Computed values

Within r2SCAN, Ga at the Mo Σ3 (111) symmetric tilt GB with [1$\bar{1}$0] tilt axis (bcc) (solute coverage of one atom per 0.69 nm²) (remark: not checked against measurements) is found to have a free-surface segregation energy, ΔE$_{seg}$^FS, relative to substitutional solute in bulk Mo, with the solute where cleavage leaves it (negative = segregation favored) of -0.64 eV.